Calculated properties

wz-AlN with a cation-site In concentration of 8.33%, (0001) film at +1% biaxial strain, one quasi-random Al44In4N48 cell, single domain
functional: DFT (r2SCAN)
remark: the same calculation in r2SCAN+rVV10 missed its lab check
substrate-clamped piezoelectric constant d33,f in the out-of-plane direction: 4.57 pm/V